First-principles data

| Compound | Symmetry | Method | Energy of formation [eV per atom] |
|---|---|---|---|
| tetragonal Fe₂Co₄AlGa | P4/nmm | SevenNet-l3i5 (machine-learned potential) | -0.34 |